crystal; space group; case; method; remark; formation energy [eV]
Sc3Ge4; Cmcm; neutral Sc vacancy (7-fold site), 42-atom cell, Sc-rich; DFT-HSE06; doubtful: it includes the strain energy of another functional's geometry; 3.59
tetragonal Ti2Ru3IrAl2; #123; neutral ruthenium-on-titanium antisite defect, 32-atom cell, from the pure elements; DFT (LDA); doubtful: it includes the strain energy of another functional's geometry; 2.67
cubic HfZrFe4; #216; neutral zirconium vacancy, 24-atom cell, from the pure elements; DFT-PBEsol; -; 3.51
rhombohedral GaAlSb2; #160; neutral antimony vacancy (next to 4 Al), 32-atom cell, from the pure elements; DFT-HSE06; doubtful: it includes the strain energy of another functional's geometry; 3.86